Computed values

Task: estimate the RPBE on rescaled rev-vdW-DF2 geometries result for substitutional Cl at the Zr site 4.3 Å below the Si-terminated ZrSi2(021) surface (axes c < a < b, Cl relaxes off the site) (remark: the same calculation in rev-vdW-DF2 missed its lab check on pure metals).
Answer: substitution energy of Cl for Zr (Cl referenced to gas-phase HCl minus ½ H2, Zr to solid Zr) 6.41 eV and energy of segregation from the corresponding site 4.6 Å deep to this site (negative if favorable) 0.65 eV

Task: estimate the RPBE on rescaled rev-vdW-DF2 geometries result for the Al-terminated Al3Ti(110) slab with Ge substituted at one Al site 4.0 Å below the surface (remark: the same calculation in rev-vdW-DF2 missed its lab check on pure metals).
Answer: ΔE_sub (Ge from Ge(s), Al to Al(s)) -0.14 eV

Q: What does BEEF-vdW on rescaled rev-vdW-DF2 geometries give for Ir substituting for one Mo atom at a depth of 3.1 Å in Si-terminated tetragonal MoSi2(112) (remark: the same calculation in rev-vdW-DF2 missed its lab check on pure metals)?
A: The ΔE_sub (Ir from Ir(s), Mo to Mo(s)) is 0.24 eV and the energy of segregation from the corresponding site 5.0 Å deep to this site (negative if favorable) is -0.22 eV.

Task: estimate the BEEF-vdW on rescaled rev-vdW-DF2 geometries result for Ge in place of one Ru atom in the top plane of the Ru(0001) surface (remark: the same calculation in rev-vdW-DF2 missed its lab check on pure metals).
Answer: ΔE_sub (Ge from Ge(s), Ru to Ru(s)) -1.44 eV and energy of segregation from the corresponding site 4.2 Å deep to this site (negative if favorable) -1.68 eV

Q: What does r2SCAN+rVV10 on rescaled rev-vdW-DF2 geometries give for one I dopant at a first-layer Rh lattice site of the Rh(100) slab (I relaxes off the site) (remark: the same calculation in rev-vdW-DF2 missed its lab check on pure metals; metastable, as the impurity lies lower away from the site)?
A: The substitution energy of I for Rh (I referenced to gas-phase HI minus ½ H2, Rh to solid Rh) is -1.96 eV and the energy of segregation from the corresponding site 3.7 Å deep to this site (negative if favorable) is -4.40 eV.

Q: What does RPBE on rescaled rev-vdW-DF2 geometries give for F in place of one Ti atom 1.8 Å below the Si-terminated C54-TiSi2(111) surface (axes a < b < c, F relaxes off the site) (remark: the same calculation in rev-vdW-DF2 missed its lab check on pure metals; the clean surface is partly reconstructed; metastable, as the impurity lies lower away from the site)?
A: The substitution energy of F for Ti (F referenced to gas-phase HF minus ½ H2, Ti to solid Ti) is 2.94 eV and the energy of segregation from the corresponding site 4.7 Å deep to this site (negative if favorable) is -1.71 eV.

Q: What does r2SCAN+rVV10 on rescaled rev-vdW-DF2 geometries give for the Si-terminated CoSi2(111) slab with Ir substituted at one Si site 4.5 Å below the surface (remark: the same calculation in rev-vdW-DF2 missed its lab check on pure metals; the thin clean slab is slightly more stable with its upper planes slid)?
A: The ΔE_sub (Ir from Ir(s), Si to Si(s)) is 0.38 eV and the energy of segregation from the corresponding site 6.1 Å deep to this site (negative if favorable) is -0.03 eV.

Task: estimate the BEEF-vdW on rescaled rev-vdW-DF2 geometries result for the Al-terminated RuAl(100) slab with one Sn atom substituted for Al in its uppermost atomic plane (remark: the same calculation in rev-vdW-DF2 missed its lab check on pure metals).
Answer: substitution energy E_sub (Sn from solid α-Sn, Al to solid Al) 0.41 eV and energy of segregation from the corresponding site 5.8 Å deep to this site (negative if favorable) -0.99 eV

Task: estimate the r2SCAN+rVV10 on rescaled rev-vdW-DF2 geometries result for As in place of one Si atom in the top plane of the Si-terminated IrSi(011) surface (axes b < a < c) (remark: the same calculation in rev-vdW-DF2 missed its lab check on pure metals).
Answer: substitution energy of As for Si (As referenced to gas-phase AsH3 minus 3/2 H2, Si to solid Si) -0.63 eV

Task: estimate the r2SCAN+rVV10 on rescaled rev-vdW-DF2 geometries result for the CoSi(100) slab with one C atom substituted at the Co site 0.9 Å below its Co/Si-terminated surface (C relaxes off the site) (remark: the same calculation in rev-vdW-DF2 missed its lab check on pure metals; the slab may have a lower magnetic state; the clean slab may be magnetic).
Answer: ΔE_subst with CH4(g) → C + 2 H2(g) as the C source and ferromagnetic Co(s) as the Co sink 4.09 eV

Task: estimate the BEEF-vdW on rescaled rev-vdW-DF2 geometries result for P in place of one Si atom 2.6 Å below the Si/Ti-terminated Ti5Si3(0001) surface (remark: the same calculation in rev-vdW-DF2 missed its lab check on pure metals).
Answer: substitution energy of P for Si (P referenced to gas-phase PH3 minus 3/2 H2, Si to solid Si) -1.11 eV and energy of segregation from the corresponding site 5.1 Å deep to this site (negative if favorable) 0.01 eV

Task: estimate the BEEF-vdW on rescaled rev-vdW-DF2 geometries result for the C_Ti defect 4.5 Å below the Ti(0001) surface (C relaxes off the site) (remark: the same calculation in rev-vdW-DF2 missed its lab check on pure metals; magnetic, but relaxed without spin; metastable, as a structure with a displaced host atom lies over 1 eV lower).
Answer: substitutional defect formation energy (μ_C from gaseous CH4 minus 2 H2, μ_Ti from bulk solid Ti) 2.47 eV

Q: What does RPBE on rescaled rev-vdW-DF2 geometries give for one Cl solute atom at a top-plane substitutional site of the Mo(321) stepped surface (Cl relaxes off the site) (remark: the same calculation in rev-vdW-DF2 missed its lab check on pure metals)?
A: The substitution energy of Cl for Mo (Cl referenced to gas-phase HCl minus ½ H2, Mo to solid Mo) is -1.52 eV and the energy of segregation from the corresponding site 4.0 Å deep to this site (negative if favorable) is -5.88 eV.

Q: What does RPBE on rescaled rev-vdW-DF2 geometries give for S substituting for one Si atom at a depth of 4.2 Å in Si-terminated RhSi(011) (MnP structure) (axes b < a < c) (remark: the same calculation in rev-vdW-DF2 missed its lab check on pure metals; run without spin, though it may be magnetic)?
A: The E_f(S_Si) referenced to H2S(g) − H2(g) and solid Si is 1.69 eV.

Task: estimate the r2SCAN+rVV10 on rescaled rev-vdW-DF2 geometries result for the CoAl(110) slab with one Cu atom substituted at the Al site 2.1 Å below its Al/Co-terminated surface (remark: the same calculation in rev-vdW-DF2 missed its lab check on pure metals; the slab may have a lower magnetic state).
Answer: ΔE_sub (Cu from Cu(s), Al to Al(s)) 2.08 eV and energy of segregation from the corresponding site 4.1 Å deep to this site (negative if favorable) 0.09 eV

Q: What does r2SCAN+rVV10 on rescaled rev-vdW-DF2 geometries give for Ti in place of one Ni atom in the top plane of the ferromagnetic Ni(111) surface (remark: the same calculation in rev-vdW-DF2 missed its lab check on pure metals)?
A: The Ti_Ni defect formation energy (μ_Ti from solid Ti, μ_Ni from ferromagnetic bulk Ni) is -1.10 eV and the energy of segregation from the corresponding site 4.0 Å deep to this site (negative if favorable) is 0.11 eV.

Task: estimate the BEEF-vdW on rescaled rev-vdW-DF2 geometries result for C in place of one Ni atom 4.2 Å below the Al/Ni-terminated NiAl(110) surface (C relaxes off the site) (remark: the same calculation in rev-vdW-DF2 missed its lab check on pure metals).
Answer: ΔE_subst with CH4(g) → C + 2 H2(g) as the C source and ferromagnetic Ni(s) as the Ni sink 4.75 eV

Q: What does rev-vdW-DF2 give for the Si-terminated NbSi2(10-12) slab with Ti substituted at one Si site 4.1 Å below the surface (remark: this method missed its lab check on pure metals)?
A: The ΔE_sub (Ti from Ti(s), Si to Si(s)) is 0.97 eV.

Q: What does rev-vdW-DF2 give for O in place of one Ni atom 1.6 Å below the Ni/Si-terminated NiSi(010) surface (axes b < a < c, O relaxes off the site) (remark: this method missed its lab check on pure metals)?
A: The reaction energy for replacing one Ni with O, consuming H2O(g) and forming H2(g) and ferromagnetic Ni(s) is 0.17 eV and the energy of segregation from the corresponding site 5.0 Å deep to this site (negative if favorable) is -2.00 eV.

Q: What does BEEF-vdW on rescaled rev-vdW-DF2 geometries give for O in place of one N atom 4.8 Å below the N-terminated ε-TaN(10-11) surface (remark: the same calculation in rev-vdW-DF2 missed its lab check on pure metals)?
A: The substitution energy (O taken from gaseous H2O minus H2, N returned to gaseous NH3 minus 3/2 H2) is 0.53 eV.

Q: What does RPBE on rescaled rev-vdW-DF2 geometries give for the Ag_Pd defect 2.3 Å below the Pd(111) surface (remark: the same calculation in rev-vdW-DF2 missed its lab check on pure metals)?
A: The ΔE_sub (Ag from Ag(s), Pd to Pd(s)) is -0.07 eV and the energy of segregation from the corresponding site 4.5 Å deep to this site (negative if favorable) is -0.06 eV.

Q: What does RPBE on r2SCAN geometries give for substitutional Al on the Ti site in amorphous Ti47N33O20 (mean over sites) (remark: not checked against measurements; a learned potential made the glass)?
A: The substitutional energy with respect to bulk aluminum and bulk titanium is 1.65 eV.

Task: estimate the r2SCAN result for substitutional Ge on the W site in amorphous W2N (mean over sites) (remark: not checked against measurements; a learned potential made the glass).
Answer: substitutional energy with respect to bulk germanium and bulk tungsten 0.07 eV

Task: estimate the r2SCAN+rVV10 on rescaled rev-vdW-DF2 geometries result for As in place of one Si atom 4.4 Å below the Si-terminated tetragonal WSi2(112) surface (remark: the same calculation in rev-vdW-DF2 missed its lab check on pure metals).
Answer: substitution energy of As for Si (As referenced to gas-phase AsH3 minus 3/2 H2, Si to solid Si) 0.14 eV